Computed values

## In2As2TeSSe4 in P3m1, 2 + 2 superlattice
rev-vdW-DF2 results
cell volume per atom: 25.1 Å^3/atom

## LaScAg2Cd2P4 in P3m1, 1 + 1 superlattice
PBEsol results
conduction-band effective mass: 0.41 m₀

## NaCdInS₃ in Cm
TASK results
calculated electronic band gap: 2.74 eV

## Y₂PdAg in Fm-3m
TM results
remark: doubtful: it includes the strain energy of another functional's geometry
enthalpy of formation: -0.51 eV/atom